When a C atom (in C4H10O3P; bonded to 3 H and C) of reacted BuPO3H2 (split into C4H10O3P (on Hf) and H (on O)) on amorphous HfO2 with a surface OH density of 6.7 nm⁻² (coverage 0.42 × 10¹⁴ cm⁻²) is calculated with HSE06 ΔSCF on r2SCAN+rVV10 geometries (remark: not checked against measurements; one small patch, and a learned potential made the glass; other products may be lower), the core-level C 1s binding-energy shift (relative to C bonded to 3 H and C in gaseous BuPO3H2) is -1.04 eV. When a C atom (in C12H34HfN4; bonded to 3 H and N; C-N 1.48 Å; one of 3 alike) of reacted Hf(NEtMe)4 (turned into C12H34HfN4 (with H2 from the slab, on O)) on α-cristobalite SiO2 (101) with silanol number αOH = 4.9 nm⁻² (single silanols) (coverage 0.61 × 10¹⁴ cm⁻²) is calculated with HSE06 ΔSCF on r2SCAN+rVV10 geometries (remark: not checked against measurements; other products may be lower), the core-level C 1s binding-energy shift (relative to C bonded to 3 H and N in gaseous Hf(NEtMe)4, a mean over 4 such atoms) is 0.67 eV. When a C atom (in a molecule with no bond to the surface; bonded to O and Ru; one of 3 alike) of intact adsorbed tricarbonyl(2,3-dimethylbutadiene)ruthenium on amorphous Al2O3 with a surface OH density of 7.2 nm⁻² (coverage 0.90 × 10¹⁴ cm⁻²) is calculated with HSE06 ΔSCF on r2SCAN+rVV10 geometries (remark: not checked against measurements; one small patch, and a learned potential made the glass; the surface is metastable, as it has a lower form), the core-level C 1s binding-energy shift (relative to C bonded to O and Ru in gaseous Ru(dmbd)(CO)3) is -0.14 eV. When a C atom (bonded to 3 H and N; one of 3 alike) of intact adsorbed AlH3(NMe3) on clean (110) surface of molybdenum (coverage 0.89 × 10¹⁴ cm⁻²) is calculated with r2SCAN ΔSCF on r2SCAN+rVV10 geometries (remark: not checked against measurements; at best metastable, as a reacted form is lower; the hole is probably overscreened in this small cell; a charge-transfer final state, so the main line may lie higher), the core-level C 1s binding-energy shift (relative to C bonded to 3 H and N in gaseous AlH3(NMe3), after adding the adsorbate-free surface's work function) is 0.06 eV and the final-state (screening) part of the C 1s shift (relative to C bonded to 3 H and N in gaseous AlH3(NMe3), after adding the adsorbate-free surface's work function) is -1.51 eV. When a C atom (bonded to H and 2 C) of intact adsorbed Pt(MeCp)Me3 on bare β-Si3N4(0001) (coverage 0.67 per nm²) is calculated with PBEsol ΔSCF on r2SCAN+rVV10 geometries (remark: not checked against measurements; the surface is metastable, as it has a lower form; partly dissociated, with a bond stretched by over 18%; at best metastable, as a reacted form is lower), the core-level C 1s binding-energy shift (relative to C bonded to H, 2 C and Pt in gaseous Pt(MeCp)Me3, 1.43, 1.43 and 2.33 Å from its heavy neighbours) is -0.04 eV.